r²SCAN run on Zr4GeC2Bi in P-6m2 finished: ⟨q_Bader⟩(Zr) = 1.64 e, ⟨q_Bader⟩(Ge) = -1.20 e, ⟨q_Bader⟩(C) = -2.21 e, ⟨q_Bader⟩(Bi) = -0.92 e
r2SCAN+rVV10 run on Ba8Bi5F in I-4 finished: ⟨q_Bader⟩(Ba) = 1.25 e, ⟨q_Bader⟩(Bi) = -1.81 e, ⟨q_Bader⟩(F) = -0.93 e
r²SCAN run on Zr3Au4Ge2 in P-62m finished: ⟨q_Bader⟩(Zr) = 1.68 e, ⟨q_Bader⟩(Au) = -0.88 e, ⟨q_Bader⟩(Ge) = -0.76 e
r²SCAN run on Ca5LaTl6 in Cmmm finished: ⟨q_Bader⟩(Ca) = 1.33 e, ⟨q_Bader⟩(La) = 1.30 e, ⟨q_Bader⟩(Tl) = -1.33 e
r²SCAN run on Mg3Zn7Al2 in R-3m finished: ⟨q_Bader⟩(Mg) = 1.56 e, ⟨q_Bader⟩(Zn) = -0.75 e, ⟨q_Bader⟩(Al) = 0.29 e
r²SCAN run on Ti3TaMo in C2/m finished: ⟨q_Bader⟩(Ti) = 0.66 e, ⟨q_Bader⟩(Ta) = -0.53 e, ⟨q_Bader⟩(Mo) = -1.46 e
r²SCAN run on Mg2PdAg5 in Pbam finished: ⟨q_Bader⟩(Mg) = 1.58 e, ⟨q_Bader⟩(Pd) = -0.90 e, ⟨q_Bader⟩(Ag) = -0.45 e
r²SCAN run on Y4Al2O in I4/mmm finished: ⟨q_Bader⟩(Y) = 1.49 e, ⟨q_Bader⟩(Al) = -2.21 e, ⟨q_Bader⟩(O) = -1.54 e
r²SCAN run on Sr3Zn2Ga4 in P-6m2 finished: ⟨q_Bader⟩(Sr) = 1.38 e, ⟨q_Bader⟩(Zn) = -0.59 e, ⟨q_Bader⟩(Ga) = -0.74 e
r²SCAN run on BaPd2PtIn4 in R-3m finished: ⟨q_Bader⟩(Ba) = 1.24 e, ⟨q_Bader⟩(Pd) = -0.73 e, ⟨q_Bader⟩(Pt) = -1.04 e, ⟨q_Bader⟩(In) = 0.32 e
r²SCAN run on Tm5Ir3 in P6_3/mcm finished: ⟨q_Bader⟩(Tm) = 1.43 e, ⟨q_Bader⟩(Ir) = -2.39 e
r²SCAN run on Sc5NiRh4 in P4/mmm finished: ⟨q_Bader⟩(Sc) = 1.56 e, ⟨q_Bader⟩(Ni) = -1.42 e, ⟨q_Bader⟩(Rh) = -1.59 e
r²SCAN run on tetrasodium uranyl tricarbonate in Cc finished: ⟨q_Bader⟩(Na) = 0.90 e, ⟨q_Bader⟩(U) = 3.02 e, ⟨q_Bader⟩(C) = 2.36 e, ⟨q_Bader⟩(O) = -1.25 e
r²SCAN run on La2Au6Ga in P-3m1 finished: ⟨q_Bader⟩(La) = 1.72 e, ⟨q_Bader⟩(Au) = -0.67 e, ⟨q_Bader⟩(Ga) = 0.57 e
r2SCAN+rVV10 run on C28H20Cl6FeN4 in P-1 finished: ⟨q_Bader⟩(N) = -1.29 e, ⟨q_Bader⟩(H) = 0.10 e, ⟨q_Bader⟩(Fe) = 0.84 e, ⟨q_Bader⟩(C) = 0.13 e, ⟨q_Bader⟩(Cl) = -0.20 e
r²SCAN run on chromium monoarsenide in P6_3/mmc finished: ⟨q_Bader⟩(Cr) = 0.98 e, ⟨q_Bader⟩(As) = -0.98 e